Simulation summary

rhombohedral Al4 Co1 Cu1 [R-3m] by MACE-MPA-0 (machine-learned potential) => E_form -0.3 eV per atom